Calculated properties

compound & space group & theory & result \\
\hline
Fe$_3$Ta$_4$O$_{13}$ (iron tantalum oxide) & Cm & r2SCAN meta-GGA & calculated E$_g$ sampled on the k-grid (possibly larger than the full-zone gap, set to 0 when less than 0.1 eV) 0.00 eV \\
ordered Ba$_{0.5}$Ca$_{0.5}$Ti$_{0.5}$Zr$_{0.5}$O$_3$ & F-43m & TPSS & calculated minimum vertical band gap 2.490 eV \\